Q: What does TASK give for interstitial O near the interface of amorphous ZrO2 on amorphous Al2O3 (0.9 Å into the amorphous Al2O3 from interface 1, bonded to 2 Al + 1 Zr at charge +2, bonded to 3 Al at charge -2) (remark: one site in one model; a metastable level in HSE06; the defect moves or rebonds away from this site; its depth differs with its charge; the same calculation in HSE06 missed its lab check)?
A: The transition level above valence band of amorphous ZrO2 (0/-1) is 1.96 eV.

Q: What does PBEsol give for the band of the bend of OH bonded to Ru and Si (mixed with the rock of CH3 bonded to C; one mode per cell) at the reacting site after the step O-H* + Ru(EtCp)(dmpd) → O-Ru(dmpd)* + EtCpH (dmpd = 2,4-dimethylpentadienyl) on (101)-oriented alpha-cristobalite SiO2 with 4.9 Q3 Si-OH surface sites per nm² (cell area 1.6 nm²) (remark: not checked against measurements; the product may have lower forms)?
A: The infrared intensity (per cell, field normal to the surface) is 1.3 km/mol.

Task: estimate the PBE0-D3(BJ)/SMD//B3LYP-D4 result for Si-O bond breaking by HF(aq) in SiO2 modeled as a Si(OH)3-OSi(OH)3 cluster (plus 4 explicit H2O, etchant conc. 1 M, proceeding associatively) (remark: this method missed its lab check).
Answer: Gibbs energy of the product complex relative to the separated reactants (25 °C) -2.2 kJ/mol

Task: estimate the r2SCAN ΔSCF result for O-site N neighboring Cu-site Zn in cuprite copper(I) oxide (charge 0, atom: Zn with 1 N at 1.83 Å and 1 O at 1.86 Å, part of the defect) (remark: such values missed their lab check, which had only other elements; less sure, as charge may have moved towards the hole).
Answer: core-level Zn 2p binding-energy shift (relative to Zn on Cu's site at charge +1) -0.81 eV and final-state (screening) part of the Zn 2p shift (relative to Zn on Cu's site at charge +1) -0.13 eV

Q: What does r2SCAN give for (111) cleavage through a layer of interstitial Fe in Si (silicon) (space group No. 227) (Γ_Fe = 1.95 nm⁻² (1 per 4 primitive 2D cells), cell charge q = 0, cleaved between atomic planes spaced by 2.36 Å) (remark: not checked against measurements; may depend on the slab's thickness; less certain, as the guest may lift the face's reconstruction)?
A: The relative change in the relaxed work of separation (from the pure crystal's) is -8.1 % and the relaxed work of separation (both faces together) is 2.78 J/m².

Task: estimate the RPBE on rescaled rev-vdW-DF2 geometries result for the RuAl(110) slab with one Nb atom substituted at the Al site 2.1 Å below its Al/Ru-terminated surface (remark: the same calculation in rev-vdW-DF2 missed its lab check on pure metals).
Answer: substitution energy (Nb taken from solid Nb, Al returned to solid Al) -0.24 eV and segregation energy (from the like site 4.2 Å deep, negative if this site is favored) -0.06 eV

Task: estimate the rev-vdW-DF2 result for CH2CHCHCH* → CH2CHCCH* + H* on Ir(100).
Answer: C-H distance in the transition state (breaking bond) 1.41 Å, magnitude of the transition state's imaginary frequency (rigid slab) 550 cm-1, net Bader charge on the adsorbate in the transition state -0.38 e and zero-point correction to the forward barrier -0.16 eV

Q: What does r2SCAN ΔSCF on r2SCAN+rVV10 geometries give for a C atom (in C7H12HfNO; bonded to H, 2 C and Hf; one of 5 alike) of the adsorbed product of the step O-Hf(C5H5)(NMe2)2* + H2O → O-Hf(C5H5)(NMe2)(OH)* + HNMe2 (earlier: HfCp(NMe2)3 binds at O-H and loses NMe2 as HNMe2) on hydroxylated monoclinic ZrO2 (001) facet with 7.5 μ-OH groups per nm² (θ = 0.93 nm⁻²) (remark: not checked against measurements; the product may have lower forms)?
A: The core-level C 1s binding-energy shift (relative to C bonded to H, 2 C and Hf in gaseous HfCp(NMe2)3) is -0.28 eV, the initial-state part of the C 1s shift (relative to C bonded to H, 2 C and Hf in gaseous HfCp(NMe2)3) is 0.60 eV and the final-state (screening) part of the C 1s shift (relative to C bonded to H, 2 C and Hf in gaseous HfCp(NMe2)3) is -0.88 eV.

Task: estimate the r2SCAN on r2SCAN+rVV10 geometries result for an F atom (bonded to 2 In of the surface) of reacted SiF4 (split into F3Si (on O) and F (on In)) on uncovered (111) face of In2O3 in its bixbyite form (θ = 0.56 nm⁻²) (remark: other products may be lower).
Answer: Bader charge of F (ground state) -0.79 e, Bader charge of F (with the core hole, counting its charge) -0.03 e and adsorbate's gain of Bader electrons with the core hole (which overstates the charge transfer) 0.23

Task: estimate the HSE06-D3(BJ)//r2SCAN+rVV10 with a CCSD(T) cluster correction result for the etch step (*Ge)2(*GeF)GeF + H2O(g) → (*Ge)2(*GeF)Ge(OH) + HF(g) (H2O replacing F) on Ge(100)-(2×1), with one F on each dimer atom (1.28 nm² cell) (remark: not checked against measurements).
Answer: adsorption energy before reaction (negative if bound) -0.63 eV, reaction energy (from the separated reactants to the separated products) 0.09 eV, reaction energy (from the separated reactants to the adsorbed products, before desorption) -0.39 eV and desorption energy of the gaseous product 0.48 eV

Task: estimate the RPBE + harmonic transition-state theory on rescaled rev-vdW-DF2 geometries and vibrations result for inward diffusion of S at the Si-terminated NiSi2(111) surface (2.0 S atoms/nm², from its most stable site on the surface to that up to 2.58 Å deep) (remark: not checked against measurements; the saddle leads to a state with a displaced host atom).
Answer: log10 of the rate constant in s⁻¹ (200 °C) -29.3, log10 of the rate constant in s⁻¹ (300 °C) -22.0 and log10 of the rate constant in s⁻¹ (400 °C) -16.9

Task: estimate the HSE06-D3(BJ)//r2SCAN+rVV10 result for the reaction AsH3(g) + Cl* → AsH2* + HCl(g) (exchange with a surface group; the molecule's H atom bonds to the surface group's Cl atom, and the rest of the molecule stays on the surface) at a surface Ga atom on otherwise clean GaP(110) (a neighbouring P bears H, 1.25 nm² cell) (remark: not checked against measurements; the barrier may be largely the molecule's release from another site).
Answer: activation barrier (from the adsorbed state) 1.42 eV, transition-state energy (relative to the separated reactants) 0.26 eV, reverse barrier (from the adsorbed products) 0.04 eV and overall barrier (largest rise from any state to a later one, desorption included) 1.88 eV